- HoCuGe [P63mc]: r²SCAN absolute value of eQV_zz/h at the germanium nucleus 16.9 MHz, highest Ge NQR frequency 2.82 MHz
- monoclinic Hf4Ni2Ga5 [#10]: r²SCAN average net Bader charge per Hf atom 1.44 e, average net Bader charge per Ni atom -1.25 e, average net Bader charge per Ga atom -0.65 e
- rhombohedral Cs4CdBi2 [#166]: r²SCAN+rVV10 mean Cs Bader volume 47.6 Å³, mean Cd Bader volume 40.4 Å³, mean Bi Bader volume 70.0 Å³
- monoclinic TlCuTiTe3 [#11]: r²SCAN+rVV10 electron effective mass for density of states calculations 2.3 m₀, Nc at room temperature 8.7e+19 per cm³, energy difference between the first and second conduction bands 0.04 eV, effective mass of a hole (m*h) 0.53 m₀, mh* (DOS) 1.6 m₀, effective valence band density of states (300 K) 5.1e+19 per cm³
- orthorhombic LaPd2Au2Zn [#65]: r²SCAN elastic stiffness C44 17.6 GPa, elastic stiffness C55 47.6 GPa, elastic stiffness C66 32.7 GPa
- Pu3Al [Pm-3m]: r²SCAN bulk modulus B 60 GPa
- orthorhombic MnSeO3 (manganese(II) selenite) [#62]: r²SCAN+U shifted to the HSE06 gap static index of refraction (electronic only) 1.98, electronic dielectric constant 3.93, real refractive index (589 nm) 2.02, long-wavelength birefringence 0.142, birefringence Δn at 589 nm 0.151, Abbe number Vd 33
- tetragonal TiSiAs [#129]: r²SCAN Fermi-level DOS projected onto Ti 3d orbitals (per eV per Ti atom) 0.63, Fermi-level DOS projected onto Si 3p orbitals (per eV per Si atom) 0.14, Fermi-level DOS projected onto As 4s orbitals (per eV per As atom) 0.007, Fermi-level DOS projected onto As 4p orbitals (per eV per As atom) 0.22
- orthorhombic Ca2FeIr2 [#71]: r²SCAN mean Ca Bader volume 13.6 Å³, mean Fe Bader volume 17.6 Å³, mean Ir Bader volume 28.0 Å³
- monoclinic Ba2Sr3Ca5 [#15]: r²SCAN Vzz at the Ba nucleus 3.63 ×10²¹ V/m², asymmetry parameter of the electric field gradient at Ba 0.77, absolute value of eQV_zz/h at the barium nucleus 20.7 MHz, highest Ba NQR frequency 11.3 MHz
- tetragonal Ti2GeO6 [#136]: r²SCAN average net Bader charge per Ti atom 2.39 e, average net Bader charge per Ge atom 2.58 e, average net Bader charge per O atom -1.23 e
- orthorhombic Ta2NbRu3 [#51]: r²SCAN formation energy from the elements -0.34 eV per atom
- rhombohedral Ti2PTe [#160]: r²SCAN CIELAB lightness 70, CIE 1976 a* coordinate -1, CIELAB yellow-blue coordinate b* -1, chroma C* 1
- rhombohedral Y3MgPt8 [#160]: r²SCAN nearest-neighbour spacing d(Pt–Pt) 2.67 angstrom, distance between the nearest magnesium and platinum atoms 3.02 angstrom, distance between the nearest yttrium and platinum atoms 3.05 angstrom
- Pd6CuZn5 [Cmmm]: r²SCAN Fermi-level DOS projected onto Pd 4d orbitals (per eV per Pd atom) 0.11, Fermi-level DOS projected onto Cu 3d orbitals (per eV per Cu atom) 0.12, Fermi-level DOS projected onto Zn 3d orbitals (per eV per Zn atom) 0.007
- tetragonal Hf2CoRh [#123]: r²SCAN magnetization 0.26 T, degree of spin polarisation at the Fermi energy 37 %